First-principles data

crystal  case  method  remark  ΔE_mix vs. isostructural 2D VReS4 and 2D VReSe4 [meV per atom]
VReSe2S2  sheet  MS2  doubtful: it includes the strain energy of another functional's geometry  -0.329